Computed values

1. Ca$_{2}$MgP$_{2}$ (Cmc2$_{1}$, no. 36): AFQMC on cohesion (with the RPA's size correction) AFQMC cohesive energy 3.66 eV per atom, correlation fraction of the cohesive energy (E$_{coh}$^corr/E$_{coh}$) 38 %
2. C$_{2}$Ca$_{2}$CrN$_{2}$Zr (P6$_{3}$/mmc, no. 194): DFT (r2SCAN) maximum local magnetic moment 1.32 Bohr magnetons, magnetization 0.00 T, magnitude of the spin polarisation P at the Fermi energy 0.00 %, energy advantage of parallel spin alignment over the best alternative arrangement -120 meV per magnetic atom
3. Co$_{2}$Pd$_{14}$S$_{7}$ (P$\bar{4}$3m, no. 215): DFT (r2SCAN) formation energy -0.3 eV per atom
4. AsFe$_{2}$O$_{5}$ (C2/c, no. 15): hybrid DFT (HSE06) maximum local magnetic moment 3.99 Bohr magnetons, magnetization 0.00 T
5. Mn2HgSn (C2/m): r²SCAN+rVV10 shear modulus 22 GPa, E 59 GPa
6. FeMn$_{3}$S$_{4}$ (Pmn2$_{1}$, no. 31): DFT (r2SCAN) average volume per atom 21 Å³ per atom
7. Ca$_{2}$O$_{5}$Ru (P2$_{1}$2$_{1}$2$_{1}$, no. 19): hybrid DFT (HSE06) net magnetization 0.0 μB/atom
8. orthorhombic Pd$_{2}$Sn: DFT (r2SCAN) formation energy -0.5 eV per atom
9. Cs$_{7}$S$_{12}$Sc$_{4}$V (P3m1, no. 156), (0001) surface: DFT (r2SCAN) specific surface energy 0.2 J m-2
10. Ni$_{3}$O$_{11}$Pb$_{3}$ (Pn$\bar{3}$, no. 201): DFT (r2SCAN) average volume per atom 10 Å³ per atom
11. Cr2PoTe2 (P-1): DFT (r2SCAN) maximum local magnetic moment 3.44 Bohr magnetons, magnetization 0.53 T, magnitude of the spin polarisation P at the Fermi energy 68 %, energy advantage of parallel spin alignment over the best alternative arrangement 38.3 meV per magnetic atom
12. In$_{2}$O$_{5}$Ta (P$\bar{1}$, no. 2): DFT (r2SCAN) computed E$_{g}$^dir 2.06 eV